{"formula": "CuInGeSe4", "sg": "I-4", "case": "electrons", "xc": "r²SCAN + SOC", "(S²σ/τ)_max at T = 300 K [×10¹⁰ W/(m K² s)]": 4.5, "(S²σ/τ)_max at T = 600 K [×10¹⁰ W/(m K² s)]": 16, "(S²σ/τ)_max at T = 900 K [×10¹⁰ W/(m K² s)]": 28}
{"formula": "NaMgSb", "sg": "P4/nmm", "case": "holes", "xc": "r²SCAN + SOC", "(S²σ/τ)_max at T = 300 K [×10¹⁰ W/(m K² s)]": 12, "(S²σ/τ)_max at T = 600 K [×10¹⁰ W/(m K² s)]": 37, "(S²σ/τ)_max at T = 900 K [×10¹⁰ W/(m K² s)]": 60}
{"formula": "Ba2SrHf2O7", "sg": "I4/mmm", "case": "holes", "xc": "r²SCAN + SOC", "(S²σ/τ)_max at T = 300 K [×10¹⁰ W/(m K² s)]": 27, "(S²σ/τ)_max at T = 600 K [×10¹⁰ W/(m K² s)]": 37, "(S²σ/τ)_max at T = 900 K [×10¹⁰ W/(m K² s)]": 42}
{"formula": "Zr3SiO8", "sg": "I-42m", "case": "holes", "xc": "r²SCAN + SOC", "(S²σ/τ)_max at T = 300 K [×10¹⁰ W/(m K² s)]": 26, "(S²σ/τ)_max at T = 600 K [×10¹⁰ W/(m K² s)]": 42, "(S²σ/τ)_max at T = 900 K [×10¹⁰ W/(m K² s)]": 44}